Computed values

PW91 predicts that orthorhombic GeZrO4 (Cmmm, No. 65) has an electron band mass of 0.33 m0.

DFT-PBE predicts that tetragonal LuTaO4 (P-4m2, No. 115) (remark: doubtful) has an electron band mass of 0.71 m0.

DFT-PBE predicts that monoclinic GeSiO4 (P2_1/c, No. 14) ((010) biaxial strain, ε_∥ = +2.4%, ε_⊥ = 0) has an electron band mass of 0.29 m0.

DFT-PBEsol predicts that trigonal InSc2N3 (P3m1, No. 156) (using the InGa2N3 cell parameters) has an electron band mass of 0.33 m0.

DFT-PBE predicts that a 2D form of MoSe2 has an electron band mass of 0.54 m0.

DFT-r2SCAN gives cubic TiRuTe (F-43m, No. 216) (+3% isotropic strain within the (111) plane) an electron band mass of 0.68 m0.

DFT-PBEsol gives LiTaO3 (R-3c) (+4.5% biaxial strain in the (0001) plane) (remark: doubtful) an electron band mass of 0.59 m0.

DFT-PBEsol predicts that Ba4Y2ScSbSe10 (Cm) has an electron band mass of 0.45 m0.

DFT-PBE gives tetragonal Li2CaI4 (P-42m, No. 111) an electron band mass of 0.41 m0.

DFT-PBEsol gives tetragonal YAlGa2N4 (I-4, No. 82) (-0.8% strain applied along the [001] axis) an electron band mass of 0.25 m0.

SCAN predicts that rhombohedral NaBS2 (R3m, No. 160) has an electron band mass of 0.23 m0.

DFT-PBEsol predicts that Mg3ZnS3Se (Pmm2) (-1% biaxial strain in the (001) plane) has an electron band mass of 0.22 m0.

r2SCAN+D3(BJ)-ATM predicts that SrCaTi2O6 (I-42m) (remark: doubtful) has an electron band mass of 0.85 m0.

DFT-PBEsol predicts that monoclinic Mg3ZnO4 (C2/m, No. 12) (-3.6% isotropic strain within the (001) plane) has an electron band mass of 0.33 m0.

PBEsol+D3 predicts that Zn4S3O (Cm) (+2.4% biaxial strain in the (010) plane, other dimensions held) has an electron band mass of 0.16 m0.

DFT-PBE predicts that PbSrSn2O6 (Fm-3m) has an electron band mass of 0.21 m0.

rev-vdW-DF2 gives monoclinic W4SSe6Te (Cm, No. 8) (remark: doubtful) an electron band mass of 0.49 m0.

vdW-DF2 gives YScN2 (P4/mmm) (remark: doubtful: the gap is so narrow that the bands may be inverted) an electron band mass of 0.24 m0.

DFT-PBEsol predicts that monoclinic PbMg3Se2Te2 (Cm, No. 8) has an electron band mass of 0.25 m0.

DFT-PBEsol predicts that ferroelectric LiNbO3 (R3c, No. 161) (+0.8% isotropic strain within the (10-10) plane) (remark: doubtful) has an electron band mass of 1.32 m0.

DFT-r2SCAN gives monoclinic SiGeN2O (P2_1, No. 4) an electron band mass of 0.42 m0.

DFT (LDA) gives tetragonal KAg2PS4 (I-42m, No. 121) (at 6 GPa) an electron band mass of 0.23 m0.

DFT-PBE gives tetragonal Li2TaVO6 (P4/m, No. 83) (remark: doubtful) an electron band mass of 0.56 m0.

DFT (LDA) predicts that trigonal HgZn3S4 (P3m1, No. 156) has an electron band mass of 0.11 m0.

DFT-PBEsol predicts that tetragonal MgMnSe2 (I4_1/amd, No. 141) (remark: doubtful) has an electron band mass of 0.42 m0.

DFT-r2SCAN gives Sn2BiTaO6 (Pmm2) an electron band mass of 0.63 m0.

LAK predicts that trigonal CsRbHfF6 (P3m1, No. 156) has an electron band mass of 0.58 m0.

PBEsol+D3 gives Sn2GeSe6 (P-31m) an electron band mass of 0.30 m0.

DFT-PBE gives monoclinic Zn2Al3InSe8 (C2, No. 5) an electron band mass of 0.17 m0.

DFT-PBEsol predicts that cubic Sr2ZrTiO6 (Fm-3m, No. 225) (+1% isotropic strain within the (111) plane) has an electron band mass of 0.58 m0.

rVV10 gives Sn4S2TeSe (Pm) (-1.2% biaxial strain in the (001) plane) (remark: doubtful: the k-points may have missed a band edge, or a crossing of bands) an electron band mass of 0.38 m0.

rev-vdW-DF2 predicts that monoclinic Ge8SSe3Te4 (Pm, No. 6) (+1.6% strain applied along the [010] axis) has an electron band mass of 0.33 m0.